Task: estimate the r2SCAN+rVV10 result for Ra<sub>3</sub>ScPo<sub>2</sub>S<sub>3</sub>(10-10) surface (P6<sub>3</sub>/mcm).
Answer: specific surface energy 0.46 J m-2

Task: estimate the r²SCAN result for Y<sub>2</sub>Pt (Pnma).
Answer: net spin moment 0.00 μ_B/atom

Task: estimate the GGA-PBE result for LiMgHf<sub>2</sub>Ge<sub>2</sub>(111) surface (P-4m2).
Answer: specific surface energy 1.05 J m-2

Task: estimate the r2SCAN+rVV10 result for TaV (R-3m).
Answer: theoretical density 12.29 g/cm³, decomposition energy ΔE<sub>d</sub> (compound minus competing phases) 28 meV per atom, cohesive energy E<sub>c</sub> 6.71 eV atom⁻¹ and DOS at the Fermi level 1.04 per eV per atom